First-principles data

formula; symmetry; system; theory; remark; result
barium calcium selenide (Ba2CaSe3); #164; at the lattice parameters of Ba2CaS3; r2SCAN; -; calculated energy band gap 2.05 eV
CO2; #167; under 4 GPa; HSE06+D3; -; (V − V0)/V0 -22.17 %
tantalum tungsten tin sulfide (TaW2SnS8); #156; +2% [11-20] uniaxial strain; r2SCAN+D3(BJ); -; volume 19.6 Å³/atom
lithium iron boride (LiFe2B2); #139; -; r2SCAN; -; "density of states N(E) averaged over approximately EF ± 0.4 eV 0.396 states/eV per atom; shear modulus (VRH average) 55.03 GPa; polycrystalline Young's modulus (Hill) 148.2 GPa; maximum phonon frequency at Γ (simulation cell) 763.9 cm⁻¹; largest local magnetic moment (spin contribution) 2.068 μB; mL (most magnetic element) 0.041 μB"
PbBiSe2F; P4/nmm; on the lattice of BaBiSe2F; AM05; -; harmonic average of the effective mass of holes over crystal directions 0.511 m₀
vanadium iron gallium carbide (VFeGaC); #186; -; MACE-MPA-0 (machine-learned potential); -; formation energy from the elements -0.20 eV atom⁻¹
Mg2VO3; P-3m1; -; r2SCAN; doubtful: a missing or small moment may come from starting with too little spin, or none; formation energy from the elements -2.60 eV atom⁻¹
cesium potassium molybdenum fluoride (Cs2KMoF6); #225; -; PBEsol+SOC; -; magnetic moment per atom 0.30 μB/atom